HfPtCuZn (F-43m) by r2SCAN → frequency of the lowest Γ-point optical mode (negative values denote imaginary frequencies) 97.87 cm⁻¹
Zr3S2Se4 (R3), uniaxially strained by +2% along [0001], zero transverse strain by PET-OMat-S+D3(BJ) (machine-learned potential) → frequency of the lowest Γ-point optical mode (negative values denote imaginary frequencies) 69.14 cm⁻¹
ytterbium oxychloride (R-3m) by r2SCAN+D3(BJ) (remark: doubtful: two programs disagree under rVV10) → frequency of the lowest Γ-point optical mode (negative values denote imaginary frequencies) 76.88 cm⁻¹
Sn3Pb5O12 (P1), +1% biaxial strain parallel to (001) by PBEsol → frequency of the lowest Γ-point optical mode (negative values denote imaginary frequencies) 40.79 cm⁻¹